Computed values

HSE06 gives USn [No. 221] a formation energy of -0.3 eV/atom.

HSE06 predicts that Zr4Pt4SnGeSi2 [Pm] (-1.2% uniaxial strain along [001]) has a computed smallest direct gap of 1.498 eV, a hole mass (harmonic mean over directions) of 0.414 m_e, an energy relative to the unstrained cell of 1.792 meV/atom and a uniaxial stress, positive in tension of -2.441 GPa.

TASK gives C10H4Br2N4S4 [No. 14] (at 4 GPa) an electron effective mass of 1.60 m_e.

HSE06 predicts that seifertite (SiO2) has an elastic Debye temperature of 1236 K. When SiO2 (alpha-quartz, P3121) is measured, the Debye temperature is 572 K (single crystal, 298 K, from elastic constants).

r2SCAN+rVV10 predicts that Mo6Al7 [No. 166] has a formation energy of -0.1 eV/atom.

PBEsol gives Mg2CdPbSeTe3 [No. 6] a volume of 33 Å³/atom.

r²SCAN gives Zr6SiP2 [No. 189] a volume of 19 Å³/atom.

WC predicts that MoCo [No. 51] has a volume of 13 Å³/atom.

PBEsol predicts that FePd4Co4 [C2/m] has a volume of 13 Å³/atom.

SevenNet-l3i5 (machine-learned potential) predicts that SnGeSi4 [No. 164] has a bulk modulus of 73 GPa.

PBEsol predicts that Ni3Co [P63/mmc] (-2.4% biaxial strain in the (0001) plane) has a volume of 10 Å³/atom.

HSE06+BSE gives BeNa2F4 [I-42m] a binding energy of the lowest direct exciton of 1.960 eV, an energy of the lowest bright exciton of 7.457 eV and a refractive index at 589 nm with excitons of 1.387.